mTASK gives monoclinic CoCaAsO4F (space group C2/c, no. 15) a largest local spin magnetic moment μ_spin of 2.818 μB.
HSE06 gives GeCr2VS6 (space group R3) a largest local spin magnetic moment μ_spin of 2.949 μB.
HSE06+D3(BJ) gives a neutral Mo-site vacancy (v_Mo) (site 3 of 3) in trigonal VMo3S5Se3 (space group P3m1, no. 156) (36 atoms per supercell) a largest local spin magnetic moment μ_spin of 1.125 μB.
HISS predicts that orthorhombic Nd2LiO3H (space group Immm, no. 71) has a largest local spin magnetic moment μ_spin of 2.889 μB.
PBEsol predicts that the (100) facet of tetragonal Pd2NpGe2 (space group I4/mmm, no. 139) (slab thickness = 4.1 Å) (remark: doubtful: the result may have an error that comes from the set-up or the analysis) has a largest local spin magnetic moment μ_spin of 3.720 μB.
PBEsol gives a neutral Sn-site vacancy (V_Sn) in orthorhombic SnZnSiO5 (space group Amm2, no. 38) (48 atoms per supercell) a largest local spin magnetic moment μ_spin of 0.449 μB.
mTASK gives tetragonal VTa2O6 (space group P4_2/mnm, no. 136) (remark: not the ground state) a largest local spin magnetic moment μ_spin of 2.664 μB.
r²SCAN-L gives orthorhombic MnCa3N3 (space group Cmcm, no. 63) a largest local spin magnetic moment μ_spin of 1.689 μB.